Crystal & Space group & Case & Method & Remark & Result \\
\hline
Sr-Mg-Pd compound SrMgPd & Pnma & - & DFT (LDA) & - & average DOS within approximately ±0.4 eV of the Fermi level 0.435 states/eV per atom \\
Sc-Hf-Zr-Ti compound ScHf$_{2}$Zr$_{4}$Ti & P4/mmm & lead-on-titanium substitution, sublattice concentration 1/4 & hybrid DFT (HSE06) & doubtful: it includes the strain energy of another functional's geometry & substitutional energy -1.34 eV \\